Calculated properties

Crystal; Space group; Theory; Remark; top zone-centre optical mode [cm-1]
Ta2RuCu intermetallic; I4/mmm, No. 139; DFT (r2SCAN); without LO-TO splitting; 223
CdPtF6; R-3; PET-OMAD-S (machine-learned potential); without LO-TO splitting; 594
HfZrN2 (hafnium zirconium nitride); P4/nmm, No. 129; DFT-PBEsol; without LO-TO splitting; 532
AgLi intermetallic; I4_1/amd, No. 141; PET-OMAD-S (machine-learned potential); without LO-TO splitting; 362
L12 Pd3Sn; -; PET-OMAD-S (machine-learned potential); without LO-TO splitting; 203
CdMg2S3; I-4m2; DFT-PBEsol; without LO-TO splitting; 369
Ga2AlBN4; P-42m, No. 111; DFT-PBEsol; without LO-TO splitting; 752
AgCuTi intermetallic; P3m1, No. 156; DFT (r2SCAN); without LO-TO splitting; 239